Simulation summary

| crystal | symmetry | case | theory | remark | result |
|---|---|---|---|---|---|
| In2GaAl3As6 | No. 157 | neutral hydrogen interstitial defect, 36-atom supercell, referenced to the pure elements | OFR2 | doubtful: it includes the strain energy of another functional's geometry | E_form 1.80 eV |
| RbGdO2 | No. 166 | - | HISS | - | magnetic moment per atom 1.75 μ_B/atom |
| IrSnSe | No. 14 | (0 1 0) slab, 9.5 Å slab | r2SCAN | - | mean nearest-neighbour (NN) spacing 2.477 Å; distance between the top and bottom atomic planes of the slab 8.242 Å; shortest interatomic distance d_min 2.353 Å |
| scandium(III) telluride | No. 70 | (1 0 0) slab, 8.1 Å slab | mBEEF | - | calculated band gap 0.86 eV |
| chalcopyrite silver indium telluride | - | silver-site hafnium, 1-in-10 replacement | PBEsol | doubtful: the moment doesn't fit the electron count, so bands are partly filled on this k-mesh | calculated electronic gap between occupied and empty levels 0.000 eV |
| Ta8Co | No. 139 | (1 1 0) slab, 20.3 Å slab | N12 | doubtful: it includes the strain energy of another functional's geometry | surface energy per unit area 2.81 J/m² |
| TaCo2Ni | No. 119 | - | PBEsol | - | K0 251 GPa |
| Zr3GeN | Cmcm | O substituting for N, 1 in 6 | TM | - | electronic density of states near the Fermi level (within about 0.4 eV) 0.453 states/eV per atom |